Calculated properties

When Mn3 Na3 O10 Si2 [Pm, no. 6] is calculated with r2SCAN+U, the mass density is 3.22 g/cm3 and the decomposition energy ΔE_d (compound minus competing phases) is 138 meV atom⁻¹.